With HISS, we obtain for a near-interface N dangling bond back-bonded to two Si for Si3N4 on polar Al0.25Ga0.75N faces (4.6 Å into amorphous Si3N4 from interface 2 (N face, (000-1), of Al0.25Ga0.75N)) (remark: one site in one model; the defect moves or rebonds away from this site; the same calculation in HSE06 missed its lab check) a +1/0 CTL relative to the Al0.25Ga0.75N VBM of 1.43 eV. With TASK, we obtain for an O vacancy near the interface of a SiO2 layer on the polar faces of Al0.25Ga0.75N (1.4 Å into amorphous SiO2 from interface 1 (metal-polar Al0.25Ga0.75N(0001)/SiO2), site bonded to 1 Ga and 2 Si) (remark: one site in one model; a metastable level in HSE06; includes a wider rearrangement of the stack; the same calculation in HSE06 missed its lab check) a -1/-2 CTL relative to the Al0.25Ga0.75N VBM of 2.56 eV. With r2SCAN meta-GGA, we obtain for an O vacancy with 2 N in place of 2 O beside it near the interface of Al2O3 on Al0.25Ga0.75N(0001) (0.8 Å into amorphous Al2O3 from interface 1 (Ga face, (0001), of Al0.25Ga0.75N)) (remark: one site in one model; a metastable level in HSE06; the glass itself may hold the carrier; the same calculation in HSE06 missed its lab check) a +3/+2 CTL relative to the Al0.25Ga0.75N VBM of 0.24 eV.